Calculated properties

Calculations on a free-standing 2D crystal of S1 Se1 W1 (space group R3m) (4-layer stack) with PBE+D3(BJ) yield a mean nearest-neighbour distance of 2.453 Å, a separation of the outermost nuclei along the surface normal of 21.87 Å and an average interlayer distance d of 6.203 Å.
Calculations on CeCo2Si2 (space group I4/mmm) with DFT (PBE) (remark: doubtful) yield an electronic density of states near the Fermi level (within about 0.2 eV) of 1.181 states/eV per atom.
Calculations on a free-standing 2D crystal of As2 S1 Se2 with DFT (PBE) yield a computed widest band gap in the vicinity of the Fermi level of 0.956 eV and a computed E_gap (HOMO-LUMO) of 0.956 eV.
Calculations on PbCdHgSn2S5 (space group I4mm) with r2SCAN+rVV10 yield a computed bandgap of 0.00 eV.